DFT results

Tl3TeBr [C2/m], +3% biaxial strain in the (100) plane
functional: r2SCAN
remark: without LO-TO splitting
top zone-centre optical mode: 101 1/cm

hexagonal Zn4InGaO7 [P63/mmc, No. 194], -2.4% biaxial strain in the (0001) plane
functional: r²SCAN+D3(BJ)
calculated VBM–CBM gap: 1.51 eV
measured: Zn4InGaO7 (amorphous): optical gap 2.85 eV (298 K, nominal target composition, film Zn content differs, Tauc plot)

rhombohedral InAlO3 [R3c, No. 161]
functional: PET-OMat-S (machine-learned potential)
min. optical phonon freq. at Γ (imag. as negative): 138.8 1/cm
isotropic average of the lattice thermal conductivity tensor at 300 K: 9.239 W/(m·K)
basal-plane (⊥ c) lattice thermal conductivity at T = 300 K: 9.037 W/(m·K)
lattice thermal conductivity in the c direction at 300 K: 9.643 W/(m·K)
mean κ_lat of the monoisotopic crystal at T = 300 K: 9.247 W/(m·K)

monoclinic Ca2ZrSnN4 [P2/m, No. 10], at 4 GPa
functional: HSE12s
calculated VBM–CBM gap: 2.36 eV

orthorhombic Cs4Au2SbP [Amm2, No. 38]
functional: r2SCAN
min. optical phonon freq. at Γ (imag. as negative): 26.93 1/cm
average high-frequency dielectric constant: 6.271
zero-frequency electronic refractive index (directional average): 2.504

tetragonal MgRhCu2 [I4/mmm, No. 139]
functional: HISS+SOC
calculated VBM–CBM gap: 0.00 eV

tetragonal MoFe2Rh [I4/mmm, No. 139]
functional: r2SCAN
remark: doubtful
longitudinal wave speed cL in a polycrystal: 5.453 km s⁻¹
transverse elastic wave velocity in the polycrystal: 2.564 km s⁻¹
ΘD (elastic): 362.8 K

hexagonal ordered Zr2In0.5Al0.5 [P-6m2, No. 187]
functional: LDA
formation energy from the elements: -0.35 eV atom⁻¹